With transition-state theory on RPBE//r2SCAN+rVV10, we obtain for the reaction SiHCl3(g) → SiHCl2* + Cl* (dissociative adsorption) at two top atoms that face each other across a trough (bare Si and bare Si) on H-terminated Si(110) except at the reaction site (A = 1.25 nm² per surface cell) (remark: r2SCAN+rVV10 missed its lab check on barriers) a lg(r/s⁻¹) per free surface site, gas → TS, 1 Torr, 400 °C of -4.0, a lg(r/s⁻¹) per free surface site, gas → TS, 1 Torr, 600 °C of -2.7, a lg(r/s⁻¹) per free surface site, gas → TS, 1 Torr, 800 °C of -1.8 and a lg(r/s⁻¹) per free surface site, gas → TS, 1 Torr, 1000 °C of -1.2. Calculations on the reaction O-SbCl2* + H → O-SbCl* + HCl (ligand's removal by a hydrogen atom; following O-H* + SbCl3 → O-SbCl2* + HCl; the grafted Sb is bonded to one O of the surface) on low-cristobalite SiO$_{2}$(101) with 4.9 single silanol groups per square nanometre (A = 1.63 nm² per surface cell) with transition-state theory on HSE06-D3(BJ)//r2SCAN+rVV10 (remark: not checked against measurements) yield a lg(r/s⁻¹) per free surface site, gas → TS, 1 Torr, 100 °C of 3.4, a lg(r/s⁻¹) per free surface site, gas → TS, 1 Torr, 200 °C of 3.8, a lg(r/s⁻¹) per free surface site, gas → TS, 1 Torr, 300 °C of 4.1 and a lg(r/s⁻¹) per free surface site, gas → TS, 1 Torr, 400 °C of 4.3. With transition-state theory on rev-vdW-DF2//r2SCAN+rVV10, we obtain for the etch step (*Ge)2(*GeH)Ge(OCH3) + HCl(g) → (*Ge)2GeCl(OCH3) + *GeH2 (HCl breaking the Ge-Ge dimer bond) on hydrogen-passivated Ge(100)-2×1 surface with one hydrogen atom on each dimer atom (simulation cell of 1.28 nm²) (remark: r2SCAN+rVV10 missed its lab check on barriers) a common logarithm of the rate in s⁻¹ per empty site for crossing the barrier from the gas at 1 Torr and 25 °C of -11.2, a common logarithm of the rate in s⁻¹ per empty site for crossing the barrier from the gas at 1 Torr and 250 °C of -5.0 and a common logarithm of the rate in s⁻¹ per empty site for crossing the barrier from the gas at 1 Torr and 600 °C of -1.6. With transition-state theory on HSE06-D3(BJ)//r2SCAN+rVV10 with a ωB97M-V cluster correction, we obtain for the etch step Cl2(g) → Cl (held as an anion, near the surface but with no covalent bond to it) + Cl (on its neighbour Si and a further Ge), with the surface's Si-Ge parted (the first reaction of Cl2 near the Si-Si back bond of (*Ge)(*Si)SiCl2; once the site has reacted with 1 Cl2) on Si$_{0.5}$Ge$_{0.5}$(100) (2×1) reconstruction with one Cl on each atom of the dimers (surface area of 1.22 nm² per cell) (remark: r2SCAN+rVV10 missed its lab check on barriers; a higher saddle may lie on the way; another bond may react more easily; includes the strain of a crowded layer; one random arrangement of the alloy) a log10 of the pseudo-first-order rate constant in s⁻¹ per free site, from the gas at 1 Torr and 25 °C of -13.7, a log10 of the pseudo-first-order rate constant in s⁻¹ per free site, from the gas at 1 Torr and 250 °C of -6.7, a log10 of the pseudo-first-order rate constant in s⁻¹ per free site, from the gas at 1 Torr and 600 °C of -2.8, a base-10 logarithm of the forward rate constant in s⁻¹ at 25 °C, with the adsorbed state as the initial state of -7.1 and a base-10 logarithm of the forward rate constant in s⁻¹ at 250 °C, with the adsorbed state as the initial state of 1.0. With transition-state theory on RPBE//r2SCAN+rVV10, we obtain for the reaction Ga(CH3)3(g) → Ga(CH3)2* + CH3* (dissociative adsorption; Ga(CH3)2 goes to the Sb atom and CH3 to the Ga atom) at two bonded surface atoms (bare Ga and bare Sb) on adsorbate-free GaSb(110) (A = 1.58 nm² per surface cell) (remark: r2SCAN+rVV10 missed its lab check on barriers) a lg(r/s⁻¹) per free surface site, gas → TS, 1 Torr, 400 °C of -5.2, a lg(r/s⁻¹) per free surface site, gas → TS, 1 Torr, 550 °C of -4.3 and a lg(r/s⁻¹) per free surface site, gas → TS, 1 Torr, 700 °C of -3.7. Calculations on the etch step (*N)SiF3 + HF(g) → *NH + SiF4(g) (HF breaking the last Si-N back bond, with a neighbouring group of the surface as the proton's relay; once the site has reacted with 2 HF) on amorphous Si3N4 with 4.3 NH2 and 4.3 NH per nm² (at the Si that starts bonded to F at 1.57, F at 1.58, F at 1.59 and N at 1.68 Å, whose 1.68 Å bond breaks, 1.16 nm² cell) with transition-state theory on RPBE//r2SCAN+rVV10 (remark: r2SCAN+rVV10 missed its lab check on barriers; a higher saddle may lie on the way; its edge-sharing tetrahedra may be unusually reactive; one patch of a glass that a learned potential made; one site of one small amorphous model; the reference surface relaxed to a lower form; the surface is metastable, as it has a lower form) yield a common logarithm of the rate in s⁻¹ per empty site for crossing the barrier from the gas at 1 Torr and 250 °C of 0.0, a common logarithm of the rate in s⁻¹ per empty site for crossing the barrier from the gas at 1 Torr and 600 °C of 0.7, a log10 of the forward rate constant (s⁻¹) at 25 °C, starting from the adsorbed reactant of 1.5, a log10 of the forward rate constant (s⁻¹) at 250 °C, starting from the adsorbed reactant of 5.9 and a log10 of the forward rate constant (s⁻¹) at 600 °C, starting from the adsorbed reactant of 8.2. With transition-state theory on rev-vdW-DF2//r2SCAN+rVV10, we obtain for the etch step (*C)2(*CF)CF + HF(g) → (*C)2CF2 + *CHF (HF breaking the C-C dimer bond) on diamond(100)-(2×1) with 1 F per dimer carbon (2 per dimer) (simulation cell of 1.01 nm²) (remark: r2SCAN+rVV10 missed its lab check on barriers) a common logarithm of the rate in s⁻¹ per empty site for crossing the barrier from the gas at 1 Torr and 25 °C of -98.7, a common logarithm of the rate in s⁻¹ per empty site for crossing the barrier from the gas at 1 Torr and 250 °C of -55.3 and a common logarithm of the rate in s⁻¹ per empty site for crossing the barrier from the gas at 1 Torr and 600 °C of -32.2. Calculations on the reaction O-H* + InCp → O-In* + CpH (first ligand exchange) on hexagonal wurtzite ZnO(0001) surface hydroxylated with 5.6 bridge-bonded OH per nm² (A = 1.08 nm² per surface cell) with transition-state theory on rev-vdW-DF2//r2SCAN+rVV10 (remark: r2SCAN+rVV10 missed its lab check on barriers; the polar slab has an unscreened field; the products lie above the transition state) yield a lg(r/s⁻¹) per free surface site, gas → TS, 1 Torr, 300 °C of 2.7, a lg(r/s⁻¹) per free surface site, gas → TS, 1 Torr, 400 °C of 2.5, a base-10 logarithm of the rate constant (s⁻¹) at 100 °C, with the adsorbed state as the initial state of -0.2, a base-10 logarithm of the rate constant (s⁻¹) at 200 °C, with the adsorbed state as the initial state of 2.5, a base-10 logarithm of the rate constant (s⁻¹) at 300 °C, with the adsorbed state as the initial state of 4.3 and a base-10 logarithm of the rate constant (s⁻¹) at 400 °C, with the adsorbed state as the initial state of 5.5. With transition-state theory on RPBE//r2SCAN+rVV10, we obtain for the reaction GaCl(g) + NH2* → NH(GaHCl)* (insertion in a surface bond) at a surface In atom on H-terminated InN(0001) apart from the reaction site (θ_H = 0.75 ML, neighbouring In site occupied by H, cell area 1.30 nm²) (remark: not checked against measurements; other bonds change too; the surface rearranged as it relaxed) a lg(r/s⁻¹) per free surface site, gas → TS, 1 Torr, 400 °C of -10.6, a lg(r/s⁻¹) per free surface site, gas → TS, 1 Torr, 550 °C of -8.2 and a lg(r/s⁻¹) per free surface site, gas → TS, 1 Torr, 700 °C of -6.5. Calculations on the etch step CF3I(g) → CF3 (on 1 In) + I (on 1 As) (CF3I breaking its C-I bond) on clean InAs(110) slab (surface area of 1.57 nm² per cell) with transition-state theory on r2SCAN+rVV10 (remark: not checked against measurements) yield a log10 of the pseudo-first-order rate constant in s⁻¹ per free site, from the gas at 1 Torr and 25 °C of -4.4, a log10 of the pseudo-first-order rate constant in s⁻¹ per free site, from the gas at 1 Torr and 250 °C of -1.8, a log10 of the pseudo-first-order rate constant in s⁻¹ per free site, from the gas at 1 Torr and 600 °C of -0.2, a base-10 logarithm of the forward rate constant in s⁻¹ at 25 °C, with the adsorbed state as the initial state of -2.9, a base-10 logarithm of the forward rate constant in s⁻¹ at 250 °C, with the adsorbed state as the initial state of 3.8 and a base-10 logarithm of the forward rate constant in s⁻¹ at 600 °C, with the adsorbed state as the initial state of 7.3. With transition-state theory on HSE06-D3(BJ)//r2SCAN+rVV10, we obtain for the reaction SiH2Cl2(g) + H* → SiH2Cl* + HCl(g) (exchange with a surface group; the molecule's Cl atom bonds to the surface group's H atom, and the rest of the molecule stays on the surface) at a surface N atom on H-covered AlN(000-1) (H on three top atoms in four, 1.00 nm² cell) (remark: not checked against measurements; a higher saddle may lie on the way) a log_10 r for barrier crossing from the gas phase (r in s⁻¹ per unoccupied site, p = 1 Torr, T = 1100 °C) of -3.3, a log_10 r for barrier crossing from the gas phase (r in s⁻¹ per unoccupied site, p = 1 Torr, T = 1350 °C) of -2.4, a log_10 r for barrier crossing from the gas phase (r in s⁻¹ per unoccupied site, p = 1 Torr, T = 1600 °C) of -1.8, a log_10 k(1100 °C) for barrier crossing by the adsorbed reactant (k in s⁻¹) of 2.1, a log_10 k(1350 °C) for barrier crossing by the adsorbed reactant (k in s⁻¹) of 3.9 and a log_10 k(1600 °C) for barrier crossing by the adsorbed reactant (k in s⁻¹) of 5.2. With transition-state theory on ωB97M-V//r2SCAN+rVV10, we obtain for the ligand transfer F* + SiCl3(CH3) → Cl* + SiFCl2(CH3), which hands Cl to a top Al atom (originally bonded to 2 O and 2 F) on surface-fluorinated α-Al$_{2}$O$_{3}$(0001), 10.2 F nm⁻² (surface area of 1.37 nm² per cell) (remark: r2SCAN+rVV10 missed its lab check on barriers; the barrier may be largely the molecule's release from another site; the starting site has a lower form) a log10 of the pseudo-first-order rate constant in s⁻¹ per free site, from the gas at 1 Torr and 150 °C of -0.8, a log10 of the pseudo-first-order rate constant in s⁻¹ per free site, from the gas at 1 Torr and 250 °C of -0.5, a log10 of the pseudo-first-order rate constant in s⁻¹ per free site, from the gas at 1 Torr and 350 °C of -0.3, a base-10 logarithm of the forward rate constant in s⁻¹ at 150 °C, with the adsorbed state as the initial state of 5.2, a base-10 logarithm of the forward rate constant in s⁻¹ at 250 °C, with the adsorbed state as the initial state of 6.5 and a base-10 logarithm of the forward rate constant in s⁻¹ at 350 °C, with the adsorbed state as the initial state of 7.4. With transition-state theory on r2SCAN+rVV10, we obtain for the reaction SbH3(g) → SbH2* + H* (dissociative adsorption; SbH2 goes to the Ge atom and H to the Sn atom) at the two atoms of one dimer (bare Ge and bare Sn) on 2×1-reconstructed clean Ge(001) (A = 2.56 nm² per surface cell) (remark: this method missed its lab check on barriers; a barrierless path may exist; a lower path may exist) a lg(r/s⁻¹) per free surface site, gas → TS, 1 Torr, 300 °C of 2.8, a lg(r/s⁻¹) per free surface site, gas → TS, 1 Torr, 400 °C of 2.7, a lg(r/s⁻¹) per free surface site, gas → TS, 1 Torr, 500 °C of 2.7, a base-10 logarithm of the rate constant (s⁻¹) at 300 °C, with the adsorbed state as the initial state of 6.2, a base-10 logarithm of the rate constant (s⁻¹) at 400 °C, with the adsorbed state as the initial state of 7.1 and a base-10 logarithm of the rate constant (s⁻¹) at 500 °C, with the adsorbed state as the initial state of 7.8. With transition-state theory on HSE06-D3(BJ)//r2SCAN+rVV10 with a ωB97M-V cluster correction, we obtain for the reaction Ge2H6(g) → GeH3* + GeH3* (dissociative adsorption; GeH3 goes to the Ge atom and GeH3 to the Ga atom) at the two atoms of one dimer (bare Ge and bare Ga) on Ge(001)-(2×1):H surface, apart from the reacting sites (A = 2.56 nm² per surface cell) (remark: r2SCAN+rVV10 missed its lab check on barriers) a lg(r/s⁻¹) per free surface site, gas → TS, 1 Torr, 300 °C of -1.3, a lg(r/s⁻¹) per free surface site, gas → TS, 1 Torr, 400 °C of -0.8, a lg(r/s⁻¹) per free surface site, gas → TS, 1 Torr, 500 °C of -0.4, a base-10 logarithm of the rate constant (s⁻¹) at 300 °C, with the adsorbed state as the initial state of 4.4, a base-10 logarithm of the rate constant (s⁻¹) at 400 °C, with the adsorbed state as the initial state of 5.7 and a base-10 logarithm of the rate constant (s⁻¹) at 500 °C, with the adsorbed state as the initial state of 6.6. Calculations on the reaction H(g) + CH3* → CH4(g) (abstraction by a radical) at a surface Si atom at a step's edge on H-covered 4H-SiC(000$\bar{1}$) with bilayer steps, apart from the reacting sites (neighbouring Si site occupied by H, cell area 2.62 nm²) with transition-state theory on ωB97M-V//r2SCAN+rVV10 (remark: r2SCAN+rVV10 missed its lab check on barriers) yield a lg(r/s⁻¹) per free surface site, gas → TS, 1 Torr, 1100 °C of 1.4, a lg(r/s⁻¹) per free surface site, gas → TS, 1 Torr, 1350 °C of 2.1 and a lg(r/s⁻¹) per free surface site, gas → TS, 1 Torr, 1600 °C of 2.6. Calculations on the etch step CH3F(g) → CH3 (on 1 P) + F (on 1 In) (CH3F breaking its C-F bond) on clean InP(110) slab (surface area of 1.47 nm² per cell) with transition-state theory on ωB97M-V//r2SCAN+rVV10 (remark: not checked against measurements) yield a log10 of the pseudo-first-order rate constant in s⁻¹ per free site, from the gas at 1 Torr and 25 °C of -5.1, a log10 of the pseudo-first-order rate constant in s⁻¹ per free site, from the gas at 1 Torr and 250 °C of -2.1, a log10 of the pseudo-first-order rate constant in s⁻¹ per free site, from the gas at 1 Torr and 600 °C of -0.3, a base-10 logarithm of the forward rate constant in s⁻¹ at 25 °C, with the adsorbed state as the initial state of -2.8, a base-10 logarithm of the forward rate constant in s⁻¹ at 250 °C, with the adsorbed state as the initial state of 3.3 and a base-10 logarithm of the forward rate constant in s⁻¹ at 600 °C, with the adsorbed state as the initial state of 6.6.